Computed values

Within PBEsol, thortveitite-type indium disilicate (remark: doubtful) is found to have a hole effective mass (harmonic mean over directions) of 1.989 m0. Pb3HfF10 (Pmmm) was studied in PBE (remark: doubtful), where its hole effective mass (harmonic mean over directions) equals 1.905 m0. Within PBE, SnGe2SiO8 (Cmm2) is found to have a hole effective mass (harmonic mean over directions) of 1.392 m0. Within PBE, Ge2SiN4 (Cc) ([100]–[010] shear strain: +2.4%) (remark: doubtful) is found to have a hole effective mass (harmonic mean over directions) of 1.438 m0. CsPbClI2 (Pmmm) (at 4 GPa) was studied in PBEsol, where its hole effective mass (harmonic mean over directions) equals 0.352 m0. Within LDA, CdN2 (I4/mmm) is found to have a hole effective mass (harmonic mean over directions) of 3.797 m0. Ga3Al3P2As4 (P3m1) ([1-100]–[0001] shear strain: +1.12%) was studied in optB88-vdW, where its hole effective mass (harmonic mean over directions) equals 0.199 m0. Within PBE, In3Al2BN6 (Cm) (remark: doubtful) is found to have a hole effective mass (harmonic mean over directions) of 0.460 m0. Within PBE, Ti3Pt3Ge2Si (I-4m2) (+3% isotropic strain within the (001) plane) is found to have a hole effective mass (harmonic mean over directions) of 0.664 m0, an energy difference ΔE with respect to the unstrained lattice of 17.25 meV/atom and a mean in-plane normal stress in the tension-positive convention of 5.271 GPa. ordered GeSe0.75S0.25 (Cmc21) was studied in r2SCAN, where its hole effective mass (harmonic mean over directions) equals 0.383 m0. ordered Mg0.75Cd0.25O (Pm-3m) (+2% isotropic strain within the (001) plane) was studied in BLYP, where its hole effective mass (harmonic mean over directions) equals 0.664 m0, its energy difference ΔE with respect to the unstrained lattice equals 5.886 meV/atom and its mean in-plane normal stress in the tension-positive convention equals 4.096 GPa. GeSi2O6 (C2) (+3% isotropic strain within the (001) plane) was studied in PBEsol (remark: doubtful), where its hole effective mass (harmonic mean over directions) equals 3.304 m0.